## loss of a C atom from CH₂C(C)C(C)CHCHCC* to the Ru(0001) surface, leaving CH₂C(C)C(C)CHCHC* + C*
rev-vdW-DF2 results
C-C distance in the transition state (breaking bond): 1.99 Å
magnitude of the transition state's imaginary frequency (rigid slab): 377 cm-1
net Bader charge on the adsorbate in the transition state: -1.86 e
zero-point correction to the forward barrier: -0.04 eV